Task: estimate the PET-OMat-S (machine-learned potential) result for CuCo2CrO4 (space group C2/m, #12) (remark: without LO-TO splitting).
Answer: highest Γ-point phonon frequency 692 cm⁻¹